Calculated properties

| Crystal | Space group | Functional | Resistivity times mean free path along worst axis [×10⁻¹⁶ Ω m²] |
|---|---|---|---|
| La2MgPt2Al3 | Cm | r²SCAN | 24.6 |